Simulation summary

hexagonal intermetallic IrRh3Cu3 (0001) surface in P63/m, d_slab = 4.3 Å by vdW-DF3-opt2 → E_vac − EF 5.35 eV